Computed values

| compound | case | theory | remark | result |
|---|---|---|---|---|
| bare (010) facet of the β polymorph of Ga2O3 | ordered monolayer of the thiol C12H26S (R-SH → RS* + H*, R = dodecyl, H* on a surface anion), Γ = 4.37 molecules nm⁻², 3/cell | BEEF-vdW on rev-vdW-DF2 geometries | this kind of calculation missed its lab check; such changes were mostly too negative; includes a rearrangement of the surface | coating-induced vacuum level shift without band bending -2.08 eV |
| clean Al(111) | ordered monolayer of the alcohol C8H18O (R-OH → RO* + ½ H2, R = octyl), Γ = 3.63 molecules nm⁻², 1/cell | r2SCAN+rVV10 on rev-vdW-DF2 geometries | this kind of calculation missed its lab check; such changes were mostly too negative; a thicker slab binds a little more weakly | work function difference (coated minus uncoated) -1.48 eV |
| rutile SnO2, clean (110) surface | ordered monolayer of the thiol C12H10S (R-SH → RS* + H*, R = biphenyl-4-yl, H* on a surface anion), Γ = 4.66 molecules nm⁻², 2/cell | optB88-vdW on rev-vdW-DF2 geometries | this kind of calculation missed its lab check; sensitive to the slab's thickness; such changes were mostly too negative; may be far off, as the layer closes the slab's gap | coating-induced vacuum level shift without band bending -2.38 eV |
| pristine (10-10) face of GaN | ordered monolayer of the carboxylic acid C13H10O2 (R-COOH → RCOO* + H*, R = biphenyl-4-yl, H* on a surface anion), Γ = 2.43 molecules nm⁻², 2/cell | optB88-vdW on rev-vdW-DF2 geometries | this kind of calculation missed its lab check; such changes were mostly too negative | coating-induced vacuum level shift without band bending -1.22 eV |
| clean Ta(110) | ordered monolayer of the carboxylic acid C3H6O2 (R-COOH → RCOO* + ½ H2, R = ethyl), Γ = 4.35 molecules nm⁻², 1/cell | rev-vdW-DF2 | this kind of calculation missed its lab check; such changes were mostly too negative; a carboxylate has bent over, and binds through its carbon too | work function difference (coated minus uncoated) -1.62 eV |
| rutile TiO2, clean (110) surface | ordered monolayer of the carboxylic acid C13H10O2 (R-COOH → RCOO* + H*, R = biphenyl-4-yl, H* on a surface anion), Γ = 2.61 molecules nm⁻², 1/cell | BEEF-vdW on rev-vdW-DF2 geometries | this kind of calculation missed its lab check; sensitive to the slab's thickness; such changes were mostly too negative | coating-induced vacuum level shift without band bending -1.38 eV |
| bare wurtzite ZnO(10-10) | ordered monolayer of the carboxylic acid C12H24O2 (R-COOH → RCOO* + H*, R = undecyl, H* on a surface anion), 4.47 molecules per nm², 3 per cell | r2SCAN+rVV10 on rev-vdW-DF2 geometries | this kind of calculation missed its lab check; such changes were mostly too negative | coating-induced vacuum level shift without band bending -0.52 eV |
| bare Au(111) | ordered monolayer of the carboxylic acid C7HF5O2 (R-COOH → RCOO* + ½ H2, R = pentafluorophenyl), 3.92 molecules per nm², 2 per cell | rev-vdW-DF2 | this kind of calculation missed its lab check; such changes were mostly too negative; without the herringbone reconstruction | work function difference (coated minus uncoated) 0.87 eV |
| bare tetragonal SrTiO3(001), TiO2-ended | ordered monolayer of the amine C4H11N (R-NH2 → RNH2*, R = butyl), Γ = 4.95 molecules nm⁻², 3/cell | optB88-vdW on rev-vdW-DF2 geometries | this kind of calculation missed its lab check; such changes were mostly too negative | coating-induced vacuum level shift without band bending -2.86 eV |
| pristine (100) face of TiC | ordered monolayer of the phosphonic acid C8H19O3P (R-PO(OH)2 → RPO3H* + ½ H2, R = octyl), Γ = 3.57 molecules nm⁻², 1/cell | r2SCAN+rVV10 on rev-vdW-DF2 geometries | this kind of calculation missed its lab check; such changes were mostly too negative | work function difference (coated minus uncoated) -0.13 eV |
| clean Ag(111) | ordered monolayer of the phosphonic acid C11H23O3P (R-PO(OH)2 → RPO3H* + ½ H2, R = undec-10-enyl), Γ = 3.97 molecules nm⁻², 2/cell | optB88-vdW on rev-vdW-DF2 geometries | this kind of calculation missed its lab check; such changes were mostly too negative; noisy by about 0.05 eV | work function difference (coated minus uncoated) -0.22 eV |
| OH-terminated α-Al2O3(0001) with a bridging OH density of 15.3 nm⁻² | ordered monolayer of the aminosilane C15H36N2Si (O-H* + R-SiMe2(NMe2) → O-SiMe2R* + HNMe2, R = 11-aminoundecyl), Γ = 2.56 molecules nm⁻², 2/cell | optB88-vdW on rev-vdW-DF2 geometries | this kind of calculation missed its lab check; such changes were mostly too negative | coating-induced vacuum level shift without band bending 0.50 eV |